Calculated properties

Within DD-RSH-CAM, C on Se's site in wurtzite CdSe (P63mc) (remark: a charge may not be stable; a further charge may be stable) is found to have a lowest thermodynamically stable charge state of -2 e. Within ωB97M-V/SMD//B3LYP-D4 with no outer waters, [In(C₃H₄N₂)(H₂O)₅]³⁺ in aqueous solution (octahedral, singlet, ligand bound by 1 ring N, protonated at ring N; ligand, in any protonation state: pyrazole) (remark: a structure keeps a stray imaginary mode) is found to have a highest occupied orbital eigenvalue εH of -10.257 eV, a lowest unoccupied MO energy (orbital may be spatially diffuse) of -0.132 eV, a ΔE_solv (continuum model) of -1820.9 kJ mol⁻¹ and a μ (center-of-mass origin) of 12.36 D.